Simulation summary

Compound; Symmetry; Theory; Result
TaZnGa₂; P4/mmm; DFT-HSE06; "N(E) within ~0.2 eV of E_F 0.425 states/eV per atom; avg. Fermi velocity v_F 6.880 10⁵ m/s"
ordered AlTe₀.₂₅Se₀.₅S₀.₂₅; Pm; M06; theoretical band gap 2.62 eV